DFT-r2SCAN predicts that Mg₂CuAgAs₂ in #6 has a Cu-3d N(E_F) per eV per Cu atom of 0.015, an Ag-4d N(E_F) per eV per Ag atom of 0.010, an As-4s N(E_F) per eV per As atom of 0.004 and an As-4p N(E_F) per eV per As atom of 0.038.